Formula & Space group & Case & Method & Remark & Result \\
\hline
H-Si(111) surface & - & reaction GeH2(g) + H* → GeH3* (insertion in a surface bond) at a surface Si atom, cell area 1.15 nm² & r2SCAN+rVV10 & not checked against measurements & reactant adsorption energy (negative if bound) -0.94 eV; E(product) − E(separated reactants) -2.30 eV \\
Ir monomer on Cu(111) & - & - & PBEsol & the same calculation in r2SCAN+rVV10 missed its lab check on metal adatoms & adatom binding energy relative to the free atom (negative = bound) -4.897 eV \\
amorphous SiO2 with 4.1×10¹⁴ OH/cm² & - & bis(2,4-dimethylpentadienyl)ruthenium adsorbed on a full inhibitor layer of acetic acid (bound by AcOH + OH* → C2H3O2* + H2O; 3.4 per nm²), less one molecule per cell,, surface cell area 1.45 nm² & transition-state theory on ωB97M-V//r2SCAN+rVV10 & not checked against measurements; one patch of a glass that a learned potential made; the slab has a lower form; with estimated vibrations & Arrhenius Ea for molecular desorption at 250 °C 0.74 eV; common logarithm of k_des in s⁻¹ for the molecularly adsorbed species leaving intact at 150 °C 10.1; common logarithm of k_des in s⁻¹ for the molecularly adsorbed species leaving intact at 250 °C 11.8; common logarithm of k_des in s⁻¹ for the molecularly adsorbed species leaving intact at 350 °C 12.9 \\
H-atom loss on electron ionization of gaseous InH3(OH2) (products: InH2(OH2)⁺ + H + 2 e⁻) & - & - & r2SCAN-D4//ωB97X-D3(BJ) & not checked against measurements & thermodynamic threshold energy at 0 K 8.88 eV \\
gas-phase ion-pair formation e⁻ + GeH3(OtBu) → GeH3⁻ + OtBu⁺ (rearranged) + e⁻ & - & - & r2SCAN-D4//ωB97X-D3(BJ) & not checked against measurements & thermodynamic threshold energy at 0 K 7.83 eV \\
SiO2 on the polar faces of 4H-SiC (model 3) & - & O atom (bonded to 2 Si at 1.60 to 1.67 Å with an angle of 148°; 3.4 Å from the defect's centre; 1.6 Å into the amorphous SiO2 from the interface at the C face (000-1) of 4H-SiC) at interstitial C (charge -1; spin moment 1 μB; 0.4 Å into the amorphous SiO2 from the interface at the C face (000-1) of 4H-SiC) in a stack & PBEsol ΔSCF on HSE06 geometries & atoms' shifts narrowly missed their lab check; one small model of the interface; a lower structure may be missing & initial-state part of the defect-induced O 1s BE shift (same atom, with vs. without the defect) -1.07 eV; core-hole screening contribution to the O 1s shift with respect to the same atom in the absence of the defect -0.18 eV \\
Ru(0001)-(2×2) with 0.25 ML of O in hcp sites & - & N atom (bonded to 2 C and Si; one of 3 alike) of intact adsorbed SiH(NMe2)3, areal coverage of 0.99 per square nanometer & r2SCAN ΔSCF on r2SCAN+rVV10 geometries & its lab check passed, but had no case like this; at best metastable, as a reacted form is lower & N 1s core-level binding energy relative to EF (calibrated against one experimental peak) 398.99 eV \\
gas-phase oxidative addition Rh(C2H4)(acac) + SiH2Cl2 → RhH(SiHCl2)(C2H4)(acac) & - & acac: acetylacetonate & ωB97M-V//ωB97X-D3(BJ) & this method missed its lab check on transition metals' reaction enthalpies; the bond is only partly broken in the product & ΔHr(T = 298 K) -171.6 kJ mol⁻¹; reaction Gibbs energy ΔrG at 100 °C and 1 bar -103.2 kJ mol⁻¹; reaction Gibbs energy ΔrG at 200 °C and 1 bar -84.1 kJ mol⁻¹; reaction Gibbs energy ΔrG at 300 °C and 1 bar -65.1 kJ mol⁻¹; reaction Gibbs energy ΔrG at 400 °C and 1 bar -46.2 kJ mol⁻¹ \\
GeSi3 & P-4m2, No. 115 & vanadium on the silicon site, ordered alloy, 2g site coordinated by 2 Si and 2 Ge, mean distance 2.38 Å & DD-RSH-CAM & this method missed its lab check & maximum stable charge state 0.00 e; lowest stable charge state -1 e \\
single Ru adatom on Ir(111) covered by one pseudomorphic Rh layer & - & - & transition-state theory on RPBE with r2SCAN+rVV10's prefactor & not checked against measurements; the added element's arrangement is assumed & adatom hop rate per path along the easy diffusion direction at 25 °C 8.6e+08 s⁻¹; adatom hop rate per path along the easy diffusion direction at 100 °C 4.1e+09 s⁻¹; adatom hop rate per path along the easy diffusion direction at 250 °C 2.4e+10 s⁻¹; adatom hop rate per path along the easy diffusion direction at 400 °C 6.4e+10 s⁻¹ \\
RhO* → Rh* + O* on Rh(211) & - & - & r2SCAN+rVV10//rev-vdW-DF2 & this method puts whole depositions too far uphill; the slab's lower magnetic state isn't used & energy change of the surface reaction, each species adsorbed on its own 0.21 eV \\
m-ZrO2 (-111) slab in vacuum (P21/c, 5 cation layers) & - & H2O adsorbed on both faces, 2 per 44 Å² on each & r2SCAN+rVV10 & the same calculation in HSE06 missed its lab check; sensitive to the arrangement of H; the k-mesh can miss a band edge & ionisation energy I from bulk Ev (mean of top and bottom faces) 6.62 eV \\